Calculated properties

According to r2SCAN meta-GGA, Sr2PtTeO6 [C2/m] has a shear modulus μ of 48.0 GPa, a modulus of elasticity of 128 GPa, a lateral contraction ratio ν of 0.33, a density of 7.10 g cm⁻³, a hydrostatic bulk modulus of 121 GPa and a universal anisotropic index of 2.2.

According to r2SCAN meta-GGA, orthorhombic La4Ni2C5 [Pmm2] has a shear modulus μ of 49.3 GPa, a modulus of elasticity of 128 GPa, a lateral contraction ratio ν of 0.30, a density of 6.52 g cm⁻³, a hydrostatic bulk modulus of 104 GPa and a universal anisotropic index of 0.26.

At the r2SCAN meta-GGA level, TiMnCo2Pt2Al2 [P-4m2] shows a shear modulus μ of 90.2 GPa, a modulus of elasticity of 232 GPa, a lateral contraction ratio ν of 0.29, a density of 10.1 g cm⁻³, a hydrostatic bulk modulus of 181 GPa and a universal anisotropic index of 0.73.

At the r2SCAN meta-GGA level, YAuZn [P-62m] shows a shear modulus μ of 29.6 GPa, a modulus of elasticity of 80.5 GPa, a lateral contraction ratio ν of 0.36, a density of 9.46 g cm⁻³, a hydrostatic bulk modulus of 94.7 GPa and a universal anisotropic index of 1.1.

At the r2SCAN meta-GGA level, Mg6Sn2N [Fm-3m] shows a shear modulus μ of 32.9 GPa, a modulus of elasticity of 83.2 GPa, a lateral contraction ratio ν of 0.26, a density of 3.85 g cm⁻³, a hydrostatic bulk modulus of 58.7 GPa and a universal anisotropic index of 0.39.

At the r2SCAN+rVV10 level, cubic Sr4GeAs4 [P-43n] shows a shear modulus μ of 29.6 GPa, a modulus of elasticity of 73.5 GPa, a lateral contraction ratio ν of 0.24, a density of 4.59 g cm⁻³, a hydrostatic bulk modulus of 47.6 GPa and a universal anisotropic index of 0.13.

At the r2SCAN+rVV10 level, trigonal SiP (silicon phosphide) [P-3m1] shows a shear modulus μ of 26.7 GPa, a modulus of elasticity of 65.6 GPa, a lateral contraction ratio ν of 0.23, a density of 2.36 g cm⁻³, a hydrostatic bulk modulus of 24.2 GPa and a universal anisotropic index of 11. In the lab, SiP (Cmc21) shows a density of 2.4 g/cm³ (powder).

At the r2SCAN meta-GGA level, hexagonal Zr3Rh2PtAl3 [P-62m] shows a shear modulus μ of 56.4 GPa, a modulus of elasticity of 152 GPa, a lateral contraction ratio ν of 0.34, a density of 8.02 g cm⁻³, a hydrostatic bulk modulus of 162 GPa and a universal anisotropic index of 1.5.

According to r2SCAN meta-GGA, hexagonal DyMgIn [P-62m] has a shear modulus μ of 44.8 GPa, a modulus of elasticity of 107 GPa, a lateral contraction ratio ν of 0.20, a density of 6.63 g cm⁻³, a hydrostatic bulk modulus of 59.1 GPa and a universal anisotropic index of 0.25.

According to r2SCAN meta-GGA, triclinic SrCaLaSbO6 [P-1] has a shear modulus μ of 58.2 GPa, a modulus of elasticity of 152 GPa, a lateral contraction ratio ν of 0.31, a density of 5.52 g cm⁻³, a hydrostatic bulk modulus of 131 GPa and a universal anisotropic index of 0.43.

According to r2SCAN meta-GGA, orthorhombic V3Ru4Zn [Pmmm] has a shear modulus μ of 112 GPa, a modulus of elasticity of 292 GPa, a lateral contraction ratio ν of 0.31, a density of 9.70 g cm⁻³, a hydrostatic bulk modulus of 250 GPa and a universal anisotropic index of 0.03.

According to r2SCAN meta-GGA, hexagonal V4AuGaC2 [P-6m2] has a shear modulus μ of 114 GPa, a modulus of elasticity of 286 GPa, a lateral contraction ratio ν of 0.26, a density of 8.50 g cm⁻³, a hydrostatic bulk modulus of 199 GPa and a universal anisotropic index of 0.05.

According to r2SCAN meta-GGA, tetragonal Mn3B [I-4] has a shear modulus μ of 117 GPa, a modulus of elasticity of 272 GPa, a lateral contraction ratio ν of 0.16, a density of 7.14 g cm⁻³, a hydrostatic bulk modulus of 133 GPa and a universal anisotropic index of 0.36.

According to r2SCAN+rVV10, orthorhombic YMgAlSe4 [Imma] has a shear modulus μ of 29.4 GPa, a modulus of elasticity of 77.0 GPa, a lateral contraction ratio ν of 0.31, a density of 4.40 g cm⁻³, a hydrostatic bulk modulus of 66.8 GPa and a universal anisotropic index of 0.29.

According to r2SCAN+rVV10, tetragonal Ba2MnS4 [I4/mmm] has a shear modulus μ of 24.9 GPa, a modulus of elasticity of 64.9 GPa, a lateral contraction ratio ν of 0.30, a density of 4.42 g cm⁻³, a hydrostatic bulk modulus of 55.1 GPa and a universal anisotropic index of 0.31.

According to r2SCAN meta-GGA, tetragonal Zr2Rh4Pt2B [I4/mmm] has a shear modulus μ of 94.0 GPa, a modulus of elasticity of 249 GPa, a lateral contraction ratio ν of 0.33, a density of 12.5 g cm⁻³, a hydrostatic bulk modulus of 239 GPa and a universal anisotropic index of 0.08.